Calculated properties

MoNiP [P-62m], Cu incorporated on the Ni sublattice, sublattice concentration 1/9 by r2SCAN → density of states within about 0.4 eV of the Fermi energy 0.621 states/eV per atom
Cu4Ag2GaSn [Amm2] by PET-OMat-S (machine-learned potential) → polycrystalline transverse sound velocity 1.785 km/s, θD from elastic constants 241.4 K
CsCl-type MgAu, (110) surface plane, 4.6 Å thick film by PBEsol → ⟨dNN⟩ 2.789 Å, separation of the film's two opposite outermost atomic planes 2.481 Å, minimum atomic pair distance r_min 2.789 Å
Sc2B2S5O [C2] by B3LYP → computed band-gap energy 2.55 eV
ordered Sc0.5Al0.5N [P4/mmm], (110) surface plane, 15.0 Å thick film by LDA → computed band-gap energy 1.01 eV
PdPtSe2S2 [P-1] by PBE (remark: doubtful: it relaxed to a cell whose proportions differ from the given one's by over 8%) → CBM effective mass 0.88 m₀
zinc-blende InP [F-43m], (110) surface, 22.8 Å film by HSE06@PBE → computed min. direct gap 1.587 eV; vs experiment: bulk InP (sphalerite, F-43m): band gap 1.35 eV (at Γ)
TiNiSi4 [R-3m], (11-20) surface plane, 3.6 Å thick film by PBE (remark: doubtful: it includes the strain energy of another functional's geometry) → E_surf 1.41 J m-2
cesium strontium chloride [Cmcm] by PBE+D3(BJ) → CBM effective mass 0.42 m₀
Hf2Ti3CN4 [R-3m], neutral N vacancy (next to 6 Ti), 40-atom cell by r2SCAN → density of states within about 0.4 eV of the Fermi energy 0.356 states/eV per atom
ordered K2Hf0.5Zr0.5F6 [C2] by HSE06 (remark: doubtful: it includes the strain energy of another functional's geometry) → E_mix (ref. K2HfF6 and K2ZrF6, both C2/c) -0.021 meV atom⁻¹
ordered HfTa0.5Nb0.5C2 [C2/m], neutral Hf vacancy defect (site 3 of 3), 32-atom supercell, referenced to the pure elements by PBE (remark: doubtful: it relaxed to a cell whose proportions differ from the given one's by over 8%) → formation energy 6.33 eV